Task: estimate the PBE+D3(BJ) result for a neutral S vacancy (site 1 of 4) in Hf3ZrS8 in P-3m1 (36-atom cell).
Answer: mean radial displacement of the defect's first coordination shell (positive outward) 0.320 Å and maximum change in position of a host atom 0.338 Å

Q: What does PBEsol give for hexagonal Pd<sub>2</sub>Ge in P-62m, #189?
A: The E<sub>f</sub> is -0.58 eV/atom.

Task: estimate the PBEsol result for Ti<sub>2</sub>TaHfSi<sub>4</sub> in Pmmm, #47.
Answer: mean atomic volume 15.2 Å^3/atom

Q: What does PW91 give for ordered Ta<sub>0.5</sub>Nb<sub>0.5</sub>Bi in Pc, #7?
A: The mean atomic volume is 23.5 Å^3/atom.

Q: What does SevenNet-l3i5 (machine-learned potential) give for a neutral Ge vacancy (next to 1 S and 2 Se) in Ge4S2TeSe in Pm (32-atom cell, from the pure elements) (remark: doubtful: it includes the strain energy of another functional's geometry)?
A: The energy of formation is 0.57 eV.

Task: estimate the PET-MAD-S 1.6+D3(BJ) (machine-learned potential) result for a sheet of WMoS2Se2 in Pm (3 layers).
Answer: cleavage energy 0.47 J m⁻²

Task: estimate the HSEsol result for K<sub>2</sub>TiF<sub>6</sub> in P-3m1, #164.
Answer: theoretical energy band gap 7.09 eV

Task: estimate the r²SCAN result for a neutral Sb vacancy (next to 1 Ga and 3 In) in ordered In<sub>0.5</sub>Ga<sub>0.5</sub>P<sub>0.5</sub>Sb<sub>0.5</sub> in R3m, #160 (32-site supercell) (remark: doubtful).
Answer: total magnetization of the cell 0.333 Bohr magnetons and largest on-site spin moment 0.022 Bohr magnetons